DFT results

With DFT (PBEsol), we obtain for Mo diffusion along the (21-31) twin boundary in hcp Ru (remark: the same calculation in r2SCAN missed its lab check) an E_segr vs the solute in its ground-state site in bulk Ru (<0 = bound) of -0.33 eV.